DFT results

Compound  Space group  Case  Method  Remark  Energy of formation [eV]
Au1 Na1 O8 S2  No. 14  neutral vacant O site (site 2 of 4), 48-atom simulation cell, with respect to the elemental phases  PBEsol  -  1.6
Al4 Ca2 Cu1 Ga3  No. 115  neutral Ga on the Al site (site 1 of 3), 30-atom simulation cell, with respect to the elemental phases  PET-MAD-S 1.6 (machine-learned potential)  -  0.0
P2 Ru1 Sc6  No. 157  neutral interstitial H, 27-atom simulation cell, with respect to the elemental phases  optB88-vdW  doubtful: it includes the strain energy of another functional's geometry  -0.7
In4 O8 Sn1  No. 12  neutral vacant O site (next to 4 In), 26-atom simulation cell, with respect to the elemental phases  optB88-vdW  -  3.8
BaAg2GeSSe3  P1  neutral Ag vacancy (site 1 of 2), 32-atom cell, from the pure elements  MACE-MPA-0+D3(BJ) (machine-learned potential)  -  0.1
Bi2 Ca1 O6  No. 136  neutral vacant Bi site, 36-atom simulation cell, with respect to the elemental phases  HSE06  doubtful: it includes the strain energy of another functional's geometry  10.4
NbW3Se6Te2  P3m1  neutral W-on-Te antisite (site 2 of 2), 36-atom cell, from the pure elements  r²SCAN+rVV10  -  4.2
H2 I1 Li1 Se1  No. 51  neutral vacant Li site, 40-atom simulation cell, with respect to the elemental phases  r2SCAN  -  3.5